{"compound": "Cs1 Na1 Se1", "space_group": "P6₃/mmc", "method": "HSE06 hybrid DFT", "theoretical electronic band gap [eV]": 2.9}
{"compound": "Bi1 Li1 Na1 Pt1", "space_group": "F4̄3m", "method": "r2SCAN meta-GGA", "theoretical electronic band gap [eV]": 0.0}